Computed values

Crystal  Symmetry  Case  Functional  Remark  Result
KSr₇Ti₅V₃N₁₆  P4mm  -  r2SCAN meta-GGA  -  largest atomic moment 0.55 μB; magnetisation 0.01 T; size of the spin polarisation at Fermi level 24 %; lead of parallel spins over the best other order -55 meV per magnetic atom
MgGa₂C₂  P3̄m1  -  r2SCAN meta-GGA  -  volume 17.6 Å³/atom
Pd6S  P-31c  (0001) surface  r2SCAN meta-GGA  -  work function 5.32 eV
dwornikite (NiSO₄·H₂O)  -  -  r2SCAN+rVV10  the magnetic order is undecided  largest atomic moment 1.70 μB; magnetisation 0.28 T; lead of parallel spins over the best other order -4 meV per magnetic atom
YCoB₂O₆  C2/c  -  r2SCAN+U  -  volume 8.6 Å³/atom
Tc₂MnB  Cmcm  -  r2SCAN meta-GGA  -  largest atomic moment 3.10 μB; magnetisation 0.00 T; size of the spin polarisation at Fermi level 0.00 %; lead of parallel spins over the best other order -195 meV per magnetic atom
TiVN₂  P6₃/mmc  -  r2SCAN meta-GGA  -  largest atomic moment 1.12 μB; magnetisation 0.00 T; size of the spin polarisation at Fermi level 0.00 %; lead of parallel spins over the best other order -119.3 meV per magnetic atom
Mo₃Be₄B₄  I4/mmm  -  r2SCAN meta-GGA  -  density 6.25 g/cm³; energy above competing phases 37 meV/atom; cohesive energy 5.49 eV/atom; states at Fermi level 0.31 per eV per atom
Cu5(BO3)Se  P21/c  -  r2SCAN+rVV10  -  density 5.68 g/cm³; energy above competing phases 140 meV/atom; cohesive energy 4.63 eV/atom
CuMg4V2O10  C2  -  r2SCANh  -  volume 10.5 Å³/atom
Ni₉Ge  R3̄m  -  r2SCAN meta-GGA  the magnetic order is undecided  largest atomic moment 0.84 μB; magnetisation 0.53 T; size of the spin polarisation at Fermi level 67 %; lead of parallel spins over the best other order 1 meV per magnetic atom
Bi2Sc4Se9  C2/m  -  r2SCAN+rVV10  -  net magnetic moment 0.00 μB/atom
MoSbO₄  Cc  -  r2SCAN+U  -  shear modulus 56 GPa; Young's modulus 134 GPa
Ru₂WO₆  P321  -  r2SCAN meta-GGA  -  density 8.46 g/cm³; cohesive energy 5.77 eV/atom; states at Fermi level 0.068 per eV per atom
La₂MgO₄  C2/m  -  r2SCAN meta-GGA  -  density 5.80 g/cm³; cohesive energy 6.27 eV/atom
Cu₂NiN₂F₄  P2/m  -  r2SCAN+rVV10  -  density 4.45 g/cm³; energy above competing phases 80 meV/atom; cohesive energy 4.23 eV/atom
Y₂NiF₈  C2/m  -  r2SCAN+U  -  density 4.51 g/cm³; energy above competing phases 49 meV/atom
Rh3Te8  R-3  -  r2SCAN meta-GGA  -  formation energy -0.39 eV/atom
Ba2ZrPoO6  Fm-3m  -  r2SCAN meta-GGA  -  bulk modulus 144 GPa
Ti₂Mn₃Al  P6₃/mmc  double counting: fixed, bands: r2scan, kelvin: 600  r2SCAN+DMFT at 600 K with a fixed double counting, paramagnetic  -  paramagnet's gap by DMFT 0.0 eV; mass enhancement by DMFT 1.50; paramagnet's largest lasting local moment along one axis by DMFT 0.48 μB; largest instantaneous local moment along one axis by DMFT 2.09 μB
Ca₂NiCoN₂  P4₂/mcm  -  r2SCAN meta-GGA  -  largest atomic moment 1.19 μB; magnetisation 0.00 T; size of the spin polarisation at Fermi level 0.00 %; lead of parallel spins over the best other order -10 meV per magnetic atom
CoPd₅Ge₃  P6̄2m  -  r2SCAN meta-GGA  -  shear modulus 46 GPa; Young's modulus 125 GPa
Na₈CeZr₃O₁₂  C2  gap: HSE06, wavelength: 589, thickness: 500  r2SCAN with independent particles and HSE06's gap, where absorption reaches 1 per μm  0.33 eV above the gap  photon energy at which absorption reaches 1 per μm 5.07 eV
BaZnTi₂N₄  P6₁22  -  r2SCAN meta-GGA  -  density 4.39 g/cm³; energy above competing phases 15 meV/atom; cohesive energy 5.28 eV/atom